According to ωB97X-D3(BJ), gaseous MnEt(CO)4⁺ (doublet, cation of: tetracarbonyl(ethyl)manganese) has a minimum Mn–C distance between central atom and ligand of 1.911 Å, a maximum Mn–C distance (central atom to ligand) of 2.026 Å, a minimum bond angle θ(C–Mn–C) of 85 deg and a widest C–Mn–C angle of 177 deg.